Calculated properties

[PET-MAD-S 1.6 (machine-learned potential)] TiNF (titanium nitride fluoride) in F-43m: V/N = 9.8 A^3/atom